Computed values

- WMoO$_{6}$ (P2$_{1}$), uniaxially strained by -0.75% along [010]: DFT-PBE hole conductivity effective mass (directional harmonic mean) 1.694 m0
- HfZrTi2N4 (Pmmm), -0.8% biaxial strain in the (010) plane: DFT-PBEsol atomic volume 10.5 A^3/atom
- PtCoSi (F-43m): SevenNet-l3i5 (machine-learned potential) enthalpy of formation -0.55 eV atom⁻¹
- Ga$_{4}$Te$_{2}$SeS (P3m1), (0001)-plane biaxial strain: -1.2%: PBEsol0 computed E$_{g}$ 1.64 eV
- InGa$_{5}$Se$_{4}$S$_{2}$ (Cm): HSE06@PBE computed minimum vertical band gap 1.611 eV
- TiSnSi$_{2}$O$_{8}$ (Pmmm): MACE-MPA-0 (machine-learned potential) atomic volume 9.9 A^3/atom
- CaMgHf2P4 (P4/mmm): DFT-PBE atomic volume 19.4 A^3/atom
- Ga$_{3}$B$_{2}$P$_{3}$Sb$_{2}$ (R3m): DFT-PBE enthalpy of formation 0.04 eV atom⁻¹